Ba2Cu(BO3)2 (C2/m) by r2SCAN shifted to the HSE06 gap -> refractive index at long wavelengths 1.80, electronic permittivity 3.23, refractive index at 589 nm 1.84, birefringence at long wavelengths 0.183, birefringence at 589 nm 0.242, Abbe number 24
Cs₂TlSbBr₆ (#14) by r2SCAN+rVV10 shifted to the HSE06 gap -> refractive index at long wavelengths 2.16, electronic permittivity 4.66, refractive index at 589 nm 2.50, birefringence at long wavelengths 0.077, birefringence at 589 nm 0.192, onset of direct absorption at 1 per μm 2.03 eV